Calculated properties

SrPd2ZnAl (I-4m2) by r²SCAN => volume per atom 20.0 A^3/atom